| Formula | Space group | Case | Functional | Result |
|---|---|---|---|---|
| tetragonal lead titanate | P4mm | Agᵢ | r2SCAN | net atomic charge of Ag from Bader analysis, defect charge state +3 1.05 e; net atomic charge of Ag from Bader analysis, defect charge state +1 0.49 e |
| tetragonal ordered Mg₀.₅Zn₀.₅Se | P4̄m2 | Ag_{Mg}, alloy with ordered site occupancies | r2SCAN+rVV10 | net atomic charge of Ag from Bader analysis, defect charge state -1 0.28 e |
| cubic ordered Ga₀.₈₇₅Al₀.₁₂₅As | F4̄3m | Agᵢ, alloy with ordered site occupancies | r2SCAN | net atomic charge of Ag from Bader analysis, defect charge state +1 0.11 e |